Computed values

At the PBEsol ΔSCF on r²SCAN+rVV10 geometries level, a C atom (bonded to 2 H, and to 2 Ir of the surface) of intact adsorbed CH2 on adsorbate-free Ir (111) facet (coverage = 0.98/nm2) (remark: at best metastable, as a reacted form is lower) shows an EB(C 1s) (EF = 0, calibrated to one experimental line) of 283.18 eV. At the r²SCAN ΔSCF on r²SCAN+rVV10 geometries level, a C atom (bonded to H and 2 C, and to W of the surface; C-C 1.50 to 1.52 Å, C-surface W 2.24 Å; one of 2 alike) of intact adsorbed RuCp2 on adsorbate-free W (110) facet (coverage = 0.88/nm2) (remark: its lab check passed, but had no case like this; partly dissociated, with a bond stretched by over 18%) shows an EB(C 1s) (EF = 0, calibrated to one experimental line) of 283.72 eV. According to PBEsol ΔSCF on r²SCAN+rVV10 geometries, a C atom (in C2H4; bonded to 2 H and C, and to Cu of the surface; one of 2 alike) of the adsorbed product of the step Et* → CH2=CH2* + H* (earlier: Et is adsorbed alone) on adsorbate-free Cu (111) facet (coverage = 1.14/nm2) (remark: the product may have lower forms) has an EB(C 1s) (EF = 0, calibrated to one experimental line) of 284.04 eV. According to HSE06 ΔSCF on r²SCAN+rVV10 geometries, a C atom (in C8H24N4Ta; bonded to 3 H and N; one of 8 alike) of the adsorbed product of the step O-H* + Ta(NMe2)5 → O-Ta(NMe2)4* + HNMe2 on hydroxylated (0001) slab of hexagonal La2O3 (OH coverage: 10.0 nm⁻²) (coverage = 0.83/nm2) (remark: its lab check passed, but had no case like this; one of several forms of this termination; the surface is metastable, as it has a lower form; the product may have lower forms; a little less sure, as it converged slowly) has a C 1s binding energy (referenced to the vacuum level of the adsorbate-free surface, calibrated to one measured line) of 289.36 eV.